Within r2SCAN meta-GGA, calcium zinc iridium oxide (CaZn2IrO6) in C2/c, no. 15 is found to have a B0 of 137 GPa. Within r²SCAN+rVV10, yttrium silver antimonide (Y2AgSb4) in P-4m2, no. 115 is found to have a B0 of 70 GPa. Within r²SCAN+U, NaFe2F6 in P42nm is found to have a B0 of 80 GPa. Within r2SCAN meta-GGA, BaSr4Ni in C2/c is found to have a B0 of 12 GPa.